Simulation summary

1. InGa2ScN4 [P3m1], -1% uniaxial strain along [0001]: DFT-PBE computed minimum direct band gap 1.224 eV